Calculated properties

When CoSe₂Zn (R3m, #160) is calculated with DFT-HSE06, the computed Eg is 2.32 eV.
We ran DFT-r2SCAN on Lu₂MnO₆Zn (P2₁/c, #14) and found that its shear elastic modulus is 85 GPa and its E is 223 GPa.
When S₅Sm₂Sn (Pbam, #55) is calculated with DFT-r2SCAN, the volume per atom is 21.6 Å3/atom.
We ran r²SCAN+rVV10 on LuO₈Sb₃ (C2, #5) and found that its volume per atom is 12.4 Å3/atom.
We ran r²SCAN+U on Bi₃Na₃O₁₀V₂ (Amm2, #38) and found that its E_f is -1.85 eV/atom.
When Cd₂CoFeO₆ (P-1, #2) is calculated with r²SCAN+U, the E_f is -1.13 eV/atom.
When GeTa₄W₃ (I4/mcm, #140) is calculated with DFT-r2SCAN, the computed Eg is 0.00 eV.
When V4NiB4H (Imm2) is calculated with DFT-r2SCAN, the net magnetization is 0.00 μB per atom.
We ran DFT-r2SCAN on Ce₂Re₃Si₅ (P4/mnc, #128) and found that its E_f is -0.62 eV/atom.
We ran DFT-r2SCAN on BaAs2O6 (I4122) and found that its volume per atom is 13.4 Å3/atom.
When Br₅Cs₂Pd (I4/mmm, #139) is calculated with HSEsol, the E_f is -1.25 eV/atom.
When Fe₂Li₄O₉Zr₂ (Cmmm, #65) (compare: mixture) is calculated with LDA against the same mixture relaxed again, the formation energy with respect to competing phases (LDA) is 56 meV per atom.